{"compound": "BiZnBaSb", "space_group": "#139", "method": "r²SCAN", "density of electronic states g(E) within roughly 0.2 eV on either side of the Fermi level [states/eV per atom]": 0.181, "Voigt–Reuss–Hill shear modulus [GPa]": 22.11, "aggregate Young's modulus Y (VRH) [GPa]": 55.74, "elastic tensor component C11 [GPa]": 76.02, "elastic tensor component C12 [GPa]": 31.65, "elastic tensor component C13 [GPa]": 23.27}
{"compound": "NbS2", "space_group": "Cmcm", "method": "rVV10", "density of electronic states g(E) within roughly 0.4 eV on either side of the Fermi level [states/eV per atom]": 0.732}
{"compound": "Li₃FrS₂", "space_group": "#164", "method": "PBEsol", "E_onset (α = 10 μm⁻¹) [eV]": 3.384, "reflectance R at λ = 589 nm [%]": 11.43, "real refractive index (589 nm)": 2.022, "k (589 nm)": 0.000, "real refractive index (193 nm)": 1.441, "k (193 nm)": 0.792}
{"compound": "Al6PAs5", "space_group": "C2", "system": "(100) surface, 12.0 Å film", "method": "HSE06", "ionization potential [eV]": 5.88}